First-principles data

SOGGA predicts that the (10-10) surface of MgLa3Al2 in P-3m1 (9.3 Å film) has a work function of 3.18 eV.
r2SCAN+SOC gives the (010) surface of VRh5 in Cmmm (11.2 Å film) a density of states within about 0.2 eV of the Fermi level of 0.944 states/eV per atom.
HSE12 predicts that Rb<sub>3</sub>TaSe<sub>2</sub>Po<sub>2</sub> in Fmm2, no. 42 has a theoretical smallest direct gap of 2.401 eV and a hole mass (harmonic mean over directions) of 0.819 m_e.
r2SCAN+rVV10 predicts that Nb substituting for Pb in alpha-PbO in P4/nmm (1 in 16) has a lattice constant a of 3.998 Å, a lattice constant c of 4.825 Å, a mean distance from the doped site to its 4 nearest neighbours of 1.955 Å and a change in volume per atom of -3.035 %.
r2SCAN meta-GGA predicts that Co at the Pd position in Ca<sub>3</sub>Pd<sub>2</sub>Ag<sub>7</sub> in R-3m, no. 166 (x_Co = 25%) (remark: doubtful: the cells may be in different spin or electronic states, so their differences needn't come from the stated change) has a lattice constant a of 5.564 Å, a lattice constant c of 27.46 Å, a mean distance from the doped site to its 6 nearest neighbours of 2.729 Å and a change in volume per atom of -0.288 %.
HISS predicts that Ti<sub>3</sub>Ta<sub>2</sub>Al<sub>2</sub>C<sub>3</sub> in R3m, no. 160 has a density of states within about 0.4 eV of the Fermi level of 0.240 states/eV per atom.
PET-OMat-S (machine-learned potential) gives Ba<sub>2</sub>Fe<sub>3</sub>CuGa<sub>10</sub> in Cm, no. 8 a volume of 19.3 Å³/atom.
DFT (PBEsol) predicts that Cr<sub>2</sub>CO in Cmcm, no. 63 has a theoretical band gap of 0.00 eV.
PET-OMat-S (machine-learned potential) gives NbMo<sub>3</sub>Co<sub>4</sub>Si<sub>4</sub> in Pm, no. 6 a shear modulus (Hill average) of 118.9 GPa, a Young's modulus (Hill average) of 303.8 GPa, a highest zone-centre vibration of the computed cell of 439.3 cm⁻¹, an energy of mixing from NbCoSi and MoCoSi in the Pnma structure of -4.222 meV/atom, a Poisson's ratio (Hill average) of 0.277 and a longitudinal speed of sound in a polycrystal of 7.004 km/s.
HSE06 hybrid DFT gives RbKNaCuF6 in F-43m a theoretical band gap of 3.61 eV.
r2SCAN meta-GGA gives RuCo4AlSi4 in Amm2 a density of states within about 0.4 eV of the Fermi level of 0.227 states/eV per atom, a spin polarisation near the Fermi level of 42.27 % and a largest spin moment on one atom of 0.927 μB.
PBEsol+SOC gives Ti<sub>3</sub>In in Pm-3m, no. 221 a density of states within about 0.2 eV of the Fermi level of 1.091 states/eV per atom.